Computed values

* amorphous oxide of In and Zn in the atomic ratio 2:1, O atom (neighbours In at 2.10 Å (which has 4 O), In at 2.20 Å (6 O), In at 2.21 Å (5 O), In at 2.29 Å (6 O); 3.2 Å from the defect) at an O vacancy (charge +1; the missing O was bonded to 3 In; nearest metals In at 1.9 Å, In at 2.1 Å, In at 2.2 Å, Zn at 3.5 Å and Zn at 3.6 Å): LAK on r2SCAN geometries (remark: a learned potential made the glass; the structure isn't a minimum in HSE06; it may ionize in a larger cell; this form is never the stable one in HSE06) s contribution to the local spin moment in the PAW sphere 0.006 electrons, p-electron spin moment of the atom within its PAW sphere 0.051 electrons